First-principles data

- Ni2AuGe (Fm-3m), at 3 GPa: rev-vdW-DF2 volume per atom 13.1 Å^3/atom
- VMgPCl (P4/mmm), ε_biax = -2.25% in the (001) plane: PBE volume per atom 17.1 Å^3/atom
- PbTlClI₂ (P4/mmm): PBEsol volume per atom 42.4 Å^3/atom
- TaHfC₂ (R3̄m): rSCAN volume per atom 11.7 Å^3/atom